Calculated properties

Q: What does r2SCAN+rVV10 give for polar orthorhombic ZrO2 with Ce substituting for 6.25% of the cations ((111) film, in-plane biaxial strain 0%, a single quasi-random Zr30Ce2O64 configuration)?
A: The crystal density is 6.095 g cm⁻³ and the effective frequency of the polar phonons is 297 cm⁻¹.

Task: estimate the r2SCAN+rVV10 result for Al,Ce-codoped polar orthorhombic (Pca2_1) HfO2 with Al on 12.5% and Ce on 6.25% of the cation sites and compensating vacancies on 3.12% of the O sites (relaxed lattice parameters and positions (zero stress), one Hf26Al4Ce2O62 SQS, no configurational averaging).
Answer: crystal density 9.501 g cm⁻³ and effective frequency of the polar phonons 279 cm⁻¹

Q: What does RPBE on rescaled r2SCAN cells give for amorphous Ta50Si20N30 (without spin) (remark: not checked against measurements; a learned potential made the glass)?
A: The volumetric mass density is 11.92 g cm⁻³.

Q: What does r2SCAN+rVV10 give for polar orthorhombic (Pca21) Hf0.5Zr0.5O2 with Sm on 6.25% of the cation sites and compensating vacancies on 1.56% of the O sites (stress-free, one quasi-random Hf15Zr15Sm2O63 cell)?
A: The crystal density is 8.172 g cm⁻³ and the effective frequency of the polar phonons is 300 cm⁻¹.

Task: estimate the r2SCAN+rVV10 result for monoclinic (P21/c) HfO2 with W on 12.5% of the cation sites and compensating vacancies on 6.25% of the cation sites (stress-free, one quasi-random Hf26W4O64 cell).
Answer: crystal density 9.775 g cm⁻³ and effective frequency of the polar phonons 341 cm⁻¹

Task: estimate the r2SCAN+rVV10 result for AlN in the wurtzite structure with 4.17% of its cations and 4.17% of its nitrogen atoms removed to form compensating vacancies (no external stress, supercell composition Al46N46).
Answer: crystal density 3.101 g cm⁻³, effective polar phonon frequency for E ⊥ c 669 cm⁻¹ and effective frequency of polar phonons polarised along c 548 cm⁻¹

Q: What does r2SCAN+rVV10 give for monoclinic (P21/c) Hf0.5Zr0.5O2 with Ba on 3.12% of the cation sites and compensating vacancies on 1.56% of the O sites (clamped to the polar phase's (001) plane at -3% biaxial strain, in its own lowest orientation, one quasi-random Zr16Hf15BaO63 cell)?
A: The crystal density is 8.186 g cm⁻³ and the effective frequency of the polar phonons is 364 cm⁻¹.

Task: estimate the PBEsol result for random substitution of nitrogen by sulfur in Ta2N (P-3m1) (36% of N sites, equivalent to 12.1 per 100 total lattice sites).
Answer: crystal density 14.7 g cm⁻³ and volumetric strain with respect to the ideal crystal with an equal number of sites (error bar of at least 0.5 percentage points) 9.3 %

Task: estimate the r2SCAN+rVV10 result for vacancy-compensated Sc-doped HfO2 (monoclinic, P21/c) with 6.25% Sc on cation sites and 1.56% vacancies on O sites (film constrained in plane to the (111) net of the polar phase, biaxially strained by +3%, own lowest-energy orientation, alloy modeled by one Hf30Sc2O63 SQS).
Answer: crystal density 9.964 g cm⁻³ and effective frequency of the polar phonons 335 cm⁻¹

Q: What does r2SCAN+rVV10 give for charge-compensated Mg-doped tetragonal HfO2 (P42/nmc) with Mg on 3.12% of cation sites and vacancies on 1.56% of O sites (film constrained in plane to the (001) net of the polar phase, biaxially strained by -1%, own lowest-energy orientation, alloy modeled by one Hf31MgO63 SQS) (remark: the tetragonal cell is distorted, and is tetragonal only on average)?
A: The crystal density is 10.387 g cm⁻³ and the effective frequency of the polar phonons is 264 cm⁻¹.

Q: What does r2SCAN+rVV10 give for charge-compensated Ba-doped tetragonal ZrO2 (P42/nmc) with Ba on 3.12% of cation sites and vacancies on 1.56% of O sites (film constrained in plane to the (111) net of the polar phase, biaxially strained by +2%, own lowest-energy orientation, alloy modeled by one Zr31BaO63 SQS) (remark: the tetragonal cell is distorted, and is tetragonal only on average)?
A: The crystal density is 5.959 g cm⁻³ and the effective frequency of the polar phonons is 236 cm⁻¹.

Task: estimate the r2SCAN+rVV10 result for titanium-doped ZrO2, monoclinic P21/c polymorph, 12.5% cation-site doping (film constrained in plane to the (001) net of the polar phase, biaxially strained by 0%, own lowest-energy orientation, alloy modeled by one Zr28Ti4O64 SQS).
Answer: crystal density 5.729 g cm⁻³ and effective frequency of the polar phonons 332 cm⁻¹

Q: What does r2SCAN+rVV10 give for charge-compensated Sc-doped tetragonal Hf0.5Zr0.5O2 (P42/nmc) with Sc on 6.25% of cation sites and vacancies on 1.56% of O sites (film constrained in plane to the (001) net of the polar phase, biaxially strained by -3%, own lowest-energy orientation, alloy modeled by one Hf15Zr15Sc2O63 SQS)?
A: The crystal density is 8.249 g cm⁻³ and the effective frequency of the polar phonons is 223 cm⁻¹.

Task: estimate the r2SCAN+rVV10 result for polar orthorhombic HfO2 with Ce substituting for 37.5% of the cations (relaxed lattice parameters and positions (zero stress), one Hf20Ce12O64 SQS, no configurational averaging) (remark: the polar phase is strongly distorted).
Answer: crystal density 9.007 g cm⁻³ and effective frequency of the polar phonons 225 cm⁻¹

Q: What does r2SCAN+rVV10 give for tetragonal (P42/nmc) HfO2 with Y on 6.25% of the cation sites and compensating vacancies on 1.56% of the O sites (clamped to the polar phase's (111) plane at -1% biaxial strain, in its own lowest orientation, one quasi-random Hf30Y2O63 cell) (remark: the tetragonal cell is distorted, and is tetragonal only on average)?
A: The crystal density is 10.260 g cm⁻³ and the effective frequency of the polar phonons is 248 cm⁻¹.

Q: What does r2SCAN+rVV10 give for monoclinic (P21/c) HfO2 with Si on 6.25% of the cation sites, with the dopants filling adjacent cation planes in turn, normal to the polar phase's c axis (stress-free, Hf30Si2O64 cell)?
A: The crystal density is 9.810 g cm⁻³ and the effective frequency of the polar phonons is 350 cm⁻¹.